Simulation summary

| crystal | space group | system | functional | result |
|---|---|---|---|---|
| Sr4AlTaO8 | Cmmm | at 600 K | r2SCAN | κph ∥ a 3.5 W/(m·K); κL along b 2.8 W/(m·K); κL along c 3.4 W/(m·K) |
| ZnIrSbO6 | P42nm | at 600 K | r2SCAN | frequency at which the normalised accumulated lattice thermal conductivity for 100 nm crystallites reaches 50% 91 cm^-1; frequency at which the normalised accumulated lattice thermal conductivity for 100 nm crystallites reaches 90% 207 cm^-1 |